DFT results

ScBiS3 (space group R3c), +2% biaxial strain in the (0001) plane; B3LYP; computed energy band gap 2.9 eV
CdHg3MgTe5 (space group #160), at 1.5 GPa; HSE06; computed energy band gap 0.6 eV
Y2ScAlN4 (space group Cmmm); HSE06; computed energy band gap 1.5 eV
beta-Nb2C; revTPSS; computed energy band gap 0.0 eV [experiment: NbC0.5 (alloy, orthorhombic): band gap 0 eV (a metal, no gap)]
La2TiZnAs2O2 (space group #115), +0.75% uniaxial strain parallel to [100]; r2SCAN-L; computed energy band gap 0.0 eV
Bi4Te4SeS (space group #10); optB88-vdW; computed energy band gap 0.4 eV
PbSnSeTe (space group #99); HSE06; computed energy band gap 0.3 eV
WRh2Al3 (space group P4/mmm); HSE06; computed energy band gap 0.0 eV
UGe3 (space group #221); LDA (VWN); computed energy band gap 0.0 eV [experiment: band gap 0 eV (a metal, no gap)]
BaSrCuP2 (space group #36), (001) in-plane biaxial strain of -1%; PBEsol; computed energy band gap 0.0 eV
Cs2RbIrO6 (space group #225); HSE06; computed energy band gap 1.5 eV
Sn4AsP3 (space group #221); HSE06; computed energy band gap 0.0 eV